Computed values

hexagonal lanthana, substitutional vanadium on the La site, charge +1, spin 1/2, about Cs symmetry, nucleus: V with 4 O at 1.77 to 1.86 Å, part of the defect and with the most spin by HSE06 (remark: transition-metal guests' couplings missed their lab check; the orbital term is left out, and may be large) → axial ⁵¹V hyperfine coupling b (A∥ = a + 2b) -107 MHz